Calculated properties

Q: What does r2SCAN+rVV10 give for w-Al₀.₆₇Sc₀.₃₃N:Y with Y at 8.33% of cation sites ((0001) growth plane, +2% biaxial strain, disorder represented by a single quasi-random Al₂₈Sc₁₆Y₄N₄₈ supercell)?
A: The mean Born effective charge of N (perpendicular to c) is -2.82 e and the mean Born effective charge of N (along c) is -3.04 e.

Q: What does ωB97M-V/SMD//B3LYP-D4 give for the aqueous cleavage of the Si-C bond of Si(OH)2F-CH2SiH3 (a cluster model of SiC or SiCO) by HF (3 further explicit waters, etchant at 1 mol/L, direct path with no adduct) (remark: this method missed its lab check; the change with temperature is unreliable)?
A: The Gibbs energy barrier at 80 °C (largest rise from the reactants or any minimum reached first) is 162.7 kJ/mol and the log10 of the Eyring rate per bond in s⁻¹ (80 °C, 1 mol/L of etchant) is -11.2.

Q: What does TASK give for hydrogen interstitial near the heterointerface of an amorphous HfO₂ film on amorphous Al₂O₃ (on the a-Al₂O₃ side, 0.8 Å from interface 2, bonds: 1 O at charge +1, 2 Hf at charge -1) (remark: one site in one model; the H stays a proton, with its electrons on the stack's own atoms; not converged with the cell's size; a charge may be bound only by the small cell; its depth differs with its charge; the same calculation in HSE06 missed its lab check)?
A: The effective correlation energy U (charge 0) is -3.57 eV.

Q: What does harmonic transition-state theory on rev-vdW-DF2 give for the reaction Al(Me-amd)Cl* → AlCl* + Me-amd* on Al-terminated RuAl(100) (Me-amd: N,N'-dimethylacetamidinate) (remark: this method missed its lab check on barriers)?
A: The log10 of the forward rate constant in s⁻¹ (200 °C) is 8.7, the log10 of the forward rate constant in s⁻¹ (300 °C) is 9.7, the log10 of the forward rate constant in s⁻¹ (400 °C) is 10.4 and the log10 of the backward rate constant in s⁻¹ (300 °C, per site at unit coverages) is 9.5.